Calculated properties

formula	symmetry	method	volume [Å³/atom]
CaLa3Co	Pm-3m	DFT (r2SCAN)	34.9